Calculated properties

Compound & Space group & Case & Method & Remark & Result \\
\hline
Sr$_{2}$Fe$_{3}$RuSi$_{4}$ & P4/nmm, tetragonal & - & r2SCAN & - & largest atomic moment 2.37 μB; magnetisation 0.00 T; size of the spin polarisation at Fermi level 0.00 %; lead of parallel spins over the best other order -45 meV per magnetic atom \\
Ag$_{2}$CuPS$_{4}$ & I-4, tetragonal & - & r2SCAN & - & density 4.57 g/cm³; energy above competing phases 7 meV/atom; cohesive energy 3.40 eV/atom \\
Cr$_{2}$GaGe & P2$_{1}$, monoclinic & - & r2SCAN & - & largest atomic moment 3.07 μB; magnetisation 0.00 T; size of the spin polarisation at Fermi level 0.00 %; lead of parallel spins over the best other order -235 meV per magnetic atom \\
Fe$_{3}$VSeS$_{3}$ & Cc, monoclinic & - & r2SCAN+D4 & - & largest atomic moment 3.23 μB; magnetisation 0.00 T; lead of parallel spins over the best other order -197 meV per magnetic atom \\
SrMn$_{2}$N$_{2}$ & I4/mmm, tetragonal & - & r2SCAN & - & density 5.57 g/cm³; energy above competing phases 63 meV/atom; cohesive energy 4.21 eV/atom \\
MgRu$_{3}$Sb$_{3}$ & Pm, monoclinic & - & r2SCAN+rVV10 & - & density 8.92 g/cm³; energy above competing phases 186 meV/atom; cohesive energy 4.42 eV/atom; states at Fermi level 0.34 per eV per atom \\
NiSb3O6 & P-1 & - & r2SCAN+U+rVV10 & the magnetic order is undecided & net magnetic moment 0.10 μB per atom \\
VMnC & P4/mmm, tetragonal & (110) surface plane & r2SCAN & - & surface energy 1.80 J/m² \\